r2SCAN+rVV10 run on Mg(SH)Cl (P6₃mc, hexagonal) finished: energy above the convex hull = 46 meV per atom, cohesion energy = 3.43 eV per atom, mass density = 2.08 g/cm^3